Computed values

Formula  Symmetry  System  Theory  Remark  Result
wurtzite AlN  P6_3mc  (B_Al + Ge_Al) complex, charge state -1  r2SCAN  such values missed their lab check, which had only other elements  initial-state EB(defective) − EB(pristine) for Al 2p, averaged over 2 atoms 2.4 Å from the defect center -0.56 eV; initial-state EB(defective) − EB(pristine) for Al 2p, averaged over 2 atoms 3.0 Å from the defect center -0.93 eV; initial-state chemical shift of the aluminum 2p binding energy for one atom 3.7 Å from the centre of the defect, referenced to the perfect lattice -0.28 eV; initial-state EB(defective) − EB(pristine) for Al 2p, averaged over 2 atoms 3.8 Å from the defect center -0.34 eV; initial-state chemical shift of the aluminum 2p binding energy for one atom 4.0 Å from the centre of the defect, referenced to the perfect lattice -0.88 eV; initial-state EB(defective) − EB(pristine) for Al 2p, averaged over 2 atoms 4.3 Å from the defect center -0.44 eV
α-Al2O3  R-3c  La on Al's site next to Mg on Al's site, charge -1  r2SCAN  such values missed their lab check, which had only other elements  initial-state chemical shift of the aluminum 2p binding energy for one atom 2.4 Å from the centre of the defect, referenced to the perfect lattice -0.58 eV; initial-state chemical shift of the aluminum 2p binding energy for one atom 4.1 Å from the centre of the defect, referenced to the perfect lattice -0.60 eV